Calculated properties

With TASK, we obtain for a silicon vacancy close to the interface between a SiO₂ overlayer and 4H-SiC(11-20) (5.3 Å into the 4H-SiC from interface 1, at a site bonded to 4 C) (remark: one site in one model; the defect moves or rebonds away from this site; the same calculation in HSE06 missed its lab check) a transition level above valence band of 4H-SiC (+2/+1) of 1.03 eV and a transition level above valence band of 4H-SiC (+1/-1) of 1.34 eV.